DFT results

aqueous [Hf(C5H7NO4)(OH)2(H2O)2] (distorted pentagonal bipyramidal, singlet, ligand bound by 1 amine N and 2 carboxyl O; ligand, in any protonation state: L-glutamate) was studied in B3LYP-D4/C-PCM with no outer waters, where its d_max(Hf–OH2) equals 2.370 Å.

a shorted capacitor of polar (Pca21) Hf0.5Zr0.5O2 (001) between O-ended RuO2(100) electrodes (8 cation planes thick, ordered alloy, rutile RuO2 strained to fit the film, abrupt single-domain model, polarization counted from cubic fluorite, with 1/2 O removed and 1/2 F added for each outermost cation at its top interface) was studied in LDA on r2SCAN+rVV10 geometries (remark: not checked against measurements; an electrode reconstructed; an energy is sensitive to spin), where its energy difference between the two polarisation directions (upward minus downward) equals 0.31 J/m2.

Within HSE06 hybrid DFT, a platinum dopant on a silicon site (PtSi) in 4H-SiC (4H polytype, charge +1, spin 1/2, on the hexagonal site of Si, about Cs symmetry, nucleus: Si with 4 C at 1.87 to 1.90 Å, 3.14 Å from the atom with the most spin) (remark: the isotropic part lacks core polarization) is found to have an eigenvalue of A(²⁹Si) closest to zero of -19.0 MHz, a ²⁹Si A-tensor principal component of second-largest magnitude of -19.2 MHz and a silicon-29 hyperfine interaction along the principal axis of strongest coupling of -23.7 MHz.

Within r2SCAN ΔSCF on HSE06 geometries, a Si atom (bonded to 4 N at 1.77 to 1.91 Å; 3.5 Å from the defect's centre; 1.4 Å into the amorphous Si3N4 from the interface at the N face (000-1) of GaN) at interstitial H (charge +1; 0.2 Å into the amorphous Si3N4 from the interface at the N face (000-1) of GaN) in a stack of GaN with Si3N4 films on its polar faces (remark: atoms' shifts narrowly missed their lab check; one small model of the interface; the frozen core made Si's shifts 12% too large in test molecules) is found to have an EB(Si 2p, with defect) − EB(Si 2p, same atom without defect) of 0.30 eV.

Within r2SCAN+rVV10 with HSE06 band edges, a barium dopant on an arsenic site (BaAs) in monoclinic As2Se3 (space group C2/m) (on the 4i site with 6 Se neighbours at a mean 2.68 Å, with the pure elements as reservoirs) (remark: not converged with the cell's size; not checked against measurements) is found to have an energy of defect formation with the Fermi level at the gap centre of -3.15 eV and an equilibrium charge state for a mid-gap Fermi level of -1 e.

Within ωB97M-V/SMD//B3LYP-D4, the aqueous cleavage of the Si-N bond of Si(NH2)2-NH in the ring Si(NH2)2NH(SiH2NH)3 (a cluster model of silicon nitride) by H3PO4 (3 further explicit waters, etchant at 1 mol/L, associative path) (remark: this method missed its lab check; the change with temperature is unreliable; ωB97M-V's Si-N barriers are far below those from measured etch rates) is found to have a ΔG‡(80 °C, largest rise from reactants or any earlier minimum) of 31.9 kJ/mol, a log10 of the per-bond transition state theory rate in s⁻¹ at 80 °C in 1 M etchant of 8.1, a ΔG‡(160 °C, largest rise from reactants or any earlier minimum) of 48.8 kJ/mol and a log10 of the per-bond transition state theory rate in s⁻¹ at 160 °C in 1 M etchant of 7.1.

the TiO2-terminated (001) surface of tetragonal SrTiO3, bare before adsorbing 2.5 HF per nm² (1.21 nm² cell) was studied in r2SCAN+rVV10 (remark: a rebuilt layer, which a real surface needn't reach), where its mean net Bader charge before modification, lifted surface O atoms bonded to 1 added H atoms equals -1.25 e, its average Bader atomic charge after the modification, for lifted surface O bonded to 1 of the added H equals -1.13 e, its average pre-modification O–Ti bond distance over the unbroken backbonds of lifted surface O coordinated to 1 added H equals 1.956 Å and its average length of the intact O–Ti back bonds after surface modification (lifted surface O bonded to 1 added H) equals 1.813 Å.

Within BEEF-vdW on rev-vdW-DF2 geometries, an ordered monolayer of the amine C4H11N (R-NH2 → RNH2*, R = butyl) on bare NiAl(110) (remark: this kind of calculation missed its lab check) is found to have an optimal packing density in terms of energy per molecule, comparing 3.46 and 4.33 of 3.46 molecules/nm².

The carbon-carbon pair (CO–CO) in o-HfO2 (space group Pca21) (charge +2, at a 4-fold site of O, C1 symmetry, atom: the other of the defect's two C, with 1 C and 4 Hf as neighbours) was studied in r2SCAN meta-GGA, where its largest principal self-force constant with all other atoms frozen equals 77.2 eV/Å², its on-site force constant along the intermediate principal axis (all other atoms fixed) equals 16.7 eV/Å² and its smallest eigenvalue of the on-site force-constant matrix with all other atoms held fixed equals 4.91 eV/Å².

Ti-doped 2H-WSe2 (P63/mmc) with 4.17% of W sites substituted (6.7×10²⁰ cm⁻³) (bulk layered crystal, periodic array of neutral dopants, at the undoped r2SCAN+rVV10 lattice, no spin-orbit coupling) was studied in r2SCAN on r2SCAN+rVV10 geometries (remark: the same calculation in HSE06 missed its lab check), where its hole optical effective mass along c from the rigid bands of the pristine host at equal carrier density equals 1.29 m_0 and its Drude optical mass transverse to c for the rigid valence bands of the undoped host with the same number of holes equals 0.747 m_0.

A Hf atom (bonded to 6 O at 1.97 to 2.17 Å; 4.0 Å from the defect's centre; 3.3 Å into the amorphous Hf0.5Zr0.5O2 from the interface) at interstitial H (charge -1; 3.0 Å into the amorphous Hf0.5Zr0.5O2 from the interface) in a stack of amorphous Hf0.5Zr0.5O2 on amorphous SiO2 was studied in r2SCAN ΔSCF on HSE06 geometries (remark: atoms' shifts narrowly missed their lab check; one small model of the interface; the frozen core made Hf's shifts 21% too large in test molecules), where its Hf 4f XPS peak shift toward higher binding energy from the average position inside the amorphous Hf0.5Zr0.5O2 before the defect is introduced equals -0.35 eV.

Within r2SCAN+rVV10, the etch step (*NH)(*O)Si(OH)2 + H2O(g) → (*NH)Si(OH)3 + *OH (H2O breaking the Si-O back bond; once the site has reacted with 1 H2O) on a-Si2N2O slab carrying 1.7 NH2, 3.4 OH and 3.4 NH per nm² of surface (at the Si that starts bonded to O at 1.62, O at 1.63, O at 1.66 and N at 1.71 Å, whose 1.66 Å bond breaks, 1.18 nm² cell) (remark: not checked against measurements; one patch of a glass that a learned potential made; one site of one small amorphous model; the surface is metastable, as it has a lower form) is found to have an energy change on adsorption of the intact reactant (negative if bound) of -0.75 eV and a reaction energy E_rxn of product formation at the best site located, referenced to infinitely separated reactants of -0.21 eV.

iron ad-atom on a single freestanding sheet of 2H-phase MoTe2 was studied in dielectric-dependent range-separated hybrid r2SCAN (remark: the same atoms are lower as another defect; such values missed their lab check), where its trap level Et − Ev (1+/0) equals 1.02 eV, its trap depth Ec − Et (1+/0) equals 0.88 eV and its Fermi-level position of the +1/0 charge-state transition, with the vacuum level as zero equals -4.37 eV.

Within HSE06 on r2SCAN geometries, an O atom (bonded to 1 In, 1 Ga and 1 Zn; 2.95 Å from the defect) at an O vacancy holding one H (charge -1; as H on metal; the missing O was bonded to 1 In, 2 Ga and 1 Zn; nearest metals Zn at 1.9 Å, Ga at 1.9 Å, In at 2.5 Å, Ga at 2.9 Å and Ga at 3.1 Å) in InGaZnO4 (amorphous) (remark: such values missed their lab check; a learned potential made the glass; it may ionize in a larger cell; metals trap two of the electrons, and in HSE06 such forms are almost never as stable as charge +1; includes a lasting rearrangement of the glass) is found to have a ¹⁷O C_Q of 5.45 MHz.

Within r2SCAN+rVV10, the reaction Si-H + H2 → Si-H + H2 of one molecule with one Si-H bond in hydrogenated amorphous silicon carbonitride (SiCN:H) with 21% H (modelled as Si46N32C26H28) (at one 1.46 Å bond picked for a low product, with the attacked Si bonded to 1 H, 2 N and 1 C, and the leaving H to 1 Si, with the molecule beside it, before it reacts) (remark: the glass is a bond-switching model) is found to have a Bader charge on the attacked Si atom of 2.92 e, a net Bader charge on the departing H of -0.67 e, a QTAIM charge of the molecule's attacking H atom of 0.00 e and a transferred-H Bader charge of -0.01 e.

Within r2SCAN meta-GGA, the nitrogen-hydrogen pair (N(As)–H(i)) in zinc-blende GaAs (space group F-43m) (charge 0, C3v symmetry, local vibrational mode: the 4th highest of 4) is found to have a harmonic frequency of 406 cm-1, a harmonic vibrational frequency of the deuterated defect (H → D) of 394 cm-1 and a harmonic vibrational frequency with the defect's ¹⁴N replaced by ¹⁵N of 394 cm-1.

The etch step (*O)SiF3 + HF(g) + NH3(g) → *OH + NH3(g) + SiF4(g) (HF breaking the last Si-O back bond, with NH3 as the proton's relay; once the site has reacted with 2 HF) on amorphous SiO2 with 1.4 × 10¹⁴ free OH groups/cm² (at the Si that starts bonded to F at 1.56, F at 1.57, F at 1.58 and O at 1.59 Å, whose 1.59 Å bond breaks, 1.45 nm² cell) was studied in r2SCAN+rVV10 (remark: one patch of a glass that a learned potential made; one site of one small amorphous model; the surface is metastable, as it has a lower form), where its interatomic distance between the newly bonded O and H atoms in the product equals 0.96 Å.

The band of the symmetric Hf-Cl stretch of Cl bonded to Hf and Rh (one mode per cell) at the reacting site after the step HfCl4 → HfCl3* + Cl* on uncovered (111) face of rhodium (1.0 nm² cell) was studied in DFT (PBEsol) (remark: such values missed their lab check in r2SCAN+rVV10; the product may have lower forms), where its harmonic vibrational frequency equals 310 cm-1.

Within HSE06 on r2SCAN geometries, an O atom (bonded to 2 In, 1 Ga and 1 Zn; 2.92 Å from the defect) at interstitial H (charge -1; as H on metal; nearest metals Zn at 1.8 Å, Zn at 1.8 Å, Zn at 2.5 Å, Zn at 2.7 Å and In at 3.0 Å) in amorphous multicomponent oxide with In, Ga and Zn cations in a mole ratio of 1:1:2 (remark: such values missed their lab check; a learned potential made the glass; usually not the lowest form at this charge) is found to have a ¹⁷O C_Q of 2.89 MHz.

aqueous OH⁻ scission of the corner Si-C bond of SiH-CH2 in the Si4(CH2)6 cage cluster (other corners H-terminated), modelling SiC (3 further explicit waters, etchant at 1 mol/L, direct path with no adduct) was studied in ωB97M-V/SMD//B3LYP-D4 (remark: this method missed its lab check), where its reactant-complex free energy at 25 °C, referenced to the free reactants equals 33.7 kJ/mol, its Gibbs energy of the first transition state relative to the separated reactants (Si-O forms and Si-C breaks, 25 °C) equals 131.2 kJ/mol, its relative Gibbs energy ΔG of the intermediate (bond cleaved, incoming group bound to the central atom, 25 °C, separated reactants as zero) equals 116.1 kJ/mol, its ΔG(separated reactants → TS2) at 25 °C (H transfer) equals 118.1 kJ/mol and its G(product complex) − G(separated reactants) at 25 °C equals -64.2 kJ/mol.

Within harmonic transition-state theory on rev-vdW-DF2, the loss of one F atom from adsorbed CF3C(O)O to the Ir(111) surface, leaving CF2C(O)O* and F*, at a fluorine precoverage of 7.8 atoms per nm² (1.03 nm² cell) (remark: this method missed its lab check on clean surfaces' barriers) is found to have a log10 of the forward rate coefficient in s⁻¹ at 200 °C of -1.1, a log10 of the forward rate coefficient in s⁻¹ at 300 °C of 1.3, a log10 of the forward rate coefficient in s⁻¹ at 400 °C of 3.0 and a log10 of the reverse rate constant in s⁻¹ at 300 °C, per site at unit coverages of 9.2.

Within r2SCAN+rVV10, Re/1H-MoTe2 monolayer with one upper-face Te monovacancy (one Re atom, no substrate) (remark: this method missed its lab check; the top is a crossing of two electronic states) is found to have a saddle-point energy for passing through, measured from the free-atom limit of -1.39 eV, an E_f of the penetration transition state (μ_Re = bulk Re) of 6.57 eV and an ETS for penetration vs. adatom on the pristine sheet of 0.09 eV.

Within r2SCAN+rVV10, a ferroelectric o-phase (Pca21) ZrO2 (001) layer between two grounded W (110) contacts (8 cation planes thick, bcc W strained to fit the film, abrupt single-domain model, polarization counted from cubic fluorite, with 1/2 O removed and 1/2 F added for each outermost cation at its top interface, at the bottom electrode) (remark: this method missed its lab check; includes any change in the interface's bonding) is found to have a change in electron barrier height on polarisation reversal (pointing away from the electrode minus towards it) of -0.34 eV and a λ_eff of -0.026 Å.

Within B2GP-PLYP-D3(BJ)//ωB97X-D3(BJ), the gas-phase dissociative ionization e⁻ + SbMe2(NEt2) → SbMe(NEt2) + CH3⁺ + 2 e⁻ (remark: not checked against measurements) is found to have a thermochemical threshold Eth(0 K) of 12.13 eV.

Within RPBE//r2SCAN+rVV10, the etch reaction YF3(s) + 2 HBr(g) → YFBr2(g) + 2 HF(g) of bulk YF3 (space group Pnma) (remark: only r2SCAN+rVV10 has a lab check's verdict) is found to have a ΔE_overall per atom removed of 2.68 eV.

Within r2SCAN molecular dynamics, the recoil ejection of AlF2 from the surface of AlN(0001) with three F for every four top Al atoms (kick along the outward normal to the group AlF2 as a whole with ligands that it shared with its neighbours, which has 3 Al-N and 2 F-Al bonds to the surface and whose Al lies 1.69 Å below the highest atom, 1.00 nm² cell at 0 K, one trajectory after a recoil of 18.94 eV) is found to have a pull-back force on AlF2 at 78.32 fs of 2.12 eV/Å and a pull-back force on AlF2 at 100.63 fs of 0.37 eV/Å.

Within r2SCAN meta-GGA, an added O atom (bonded to 3 Ti at 2.20 to 2.27 Å and 2 Zr at 2.23 to 2.34 Å; 1.4 Å outside the electrode's outer plane that the polarization points towards) at interstitial O (1.4 Å outside the electrode's outer plane that the polarization points towards) in a stack of orthorhombic Hf0.5Zr0.5O2 between TiN(111) electrodes (remark: one small model of the interface; the stack's own moments are left out) is found to have a Bader atomic charge QB(O) in the electronic ground state of -1.45 e.

Within HISS, a copper dopant on a silicon site (CuSi) in zinc-blende SiGe (an ordered alloy, net spin 1 μB at charge 0 and 0 μB at charge -1) (remark: the spin is unsure; a lower electronic state was found; other motions may carry the capture; the carrier changes its orbital on the way; such barriers missed their lab check, and real ones can be far lower) is found to have a Marcus electron-capture barrier, q = 0 of 0.77 eV.

the reaction HCOOH* → CHOH* + O* on Mo(110) precovered with 1.7 (CH3)3CN per nm² (1.75 nm² cell) was studied in rev-vdW-DF2 (remark: not checked against measurements), where its reaction energy with each species adsorbed separately equals -1.21 eV.

Within ωB97M-V//ωB97X-D3(BJ), the gas-phase dissociative ionization e⁻ + CrO2(OH)(OtBu) → CrO2(OtBu)⁺ + OH + 2 e⁻ (remark: not checked against measurements) is found to have a thermochemical threshold Eth(0 K) of 12.84 eV.

Within r2SCAN meta-GGA, Mo solute in cubic RuSi (space group Pm-3m) (rich limits set by the pure elements or spontaneous vacancies, ignoring other compounds) (remark: not checked against measurements; this route is in doubt) is found to have a Ru-rich equilibrium activation enthalpy of interstitial diffusion, with its most stable site as the zero of energy of 9.50 eV and a Si-rich equilibrium activation enthalpy of interstitial diffusion, with its most stable site as the zero of energy of 9.77 eV.

Within RPBE//r2SCAN+rVV10, the removal of one surface atom as NH3(g) on (100) face of cubic TaN carrying 20.8 adsorbed hydrogen atoms per nm², with no adsorbates beforehand (0.77 nm² cell) (remark: not checked against measurements; a rebuilt layer, which a real surface needn't reach; an upper bound; r2SCAN+rVV10's magnetism here may be an artefact; the slab may be too thin; the starting surface has a lower form) is found to have a removal energy of the most easily removed site found, with surface species providing any ligands of 3.57 eV.